formula	space group	case	functional	remark	result	experimental value
brucite MgH2O2	P-3m1	sheet, 5 layers	PBE+D3(BJ)	-	cleavage energy 0.62 J/m2	-
hexagonal Au1 Ge1 Y1	P6_3mc, #186	-	r2SCAN	doubtful	density of states within about 0.2 eV of the Fermi level 0.108 states/eV per atom	-
trigonal Cd2 Sb2 Sr1 (11-20) surface	P-3m1, #164	film thickness 4.7 Å	PBEsol	-	electron affinity 3.17 eV	-
pyrite-type CuS2	-	-	LDA	-	density of states within about 0.4 eV of the Fermi level 0.490 states/eV per atom	-
In4GaAs2Sb3	Cm	(010) surface, 4.4 Å film	PBEsol	-	calculated band gap 1.18 eV	-
MgZnO2	P4/mmm	Li substituting for Zn, under -1.5% of biaxial strain in the (001) plane, 1 in 8	PBEsol	-	lattice constant a 2.959 Å; lattice constant c 4.256 Å; mean distance from the doped site to its 6 nearest neighbours 2.132 Å; change in volume per atom -0.922 %	-
high-temperature clinoenstatite (MgSiO3)	-	(001) slab, film thickness 7.4 Å	PBEsol+D3(BJ)	-	ionization potential 5.88 eV	-
rhombohedral S1 Se1 W1	R3m, #160	2D sheet, thickness of 2 layers	CHGNet 0.3.0+D3(BJ) (machine-learned potential)	-	cleavage energy 0.55 J/m2	-
rhombohedral C1 Ge1 Si2 (11-20) surface	R3m, #160	film thickness 8.4 Å	r2SCAN	-	work function 4.64 eV	-
galena (PbS)	Fm-3m, #225	-	SCAN	doubtful: it includes the strain energy of another functional's geometry	formation energy -0.63 eV/atom	formation enthalpy -98.3 kJ/mol (galena, 298.15 K)
matlockite-type BaFCl	P4/nmm	-	PBEsol	-	calculated widest gap near the Fermi level 5.251 eV; calculated gap between filled and empty levels 5.251 eV	-
tetragonal Th1 Y1	P4/mmm, #123	-	r2SCAN	doubtful	shear modulus (Hill average) 30.11 GPa; energy of mixing from Th and Y in the Fm-3m structure 12.39 meV/atom; Poisson's ratio (Hill average) 0.233; longitudinal speed of sound in a polycrystal 3.243 km/s; transverse speed of sound in a polycrystal 1.915 km/s; elastic Debye temperature 198.0 K	-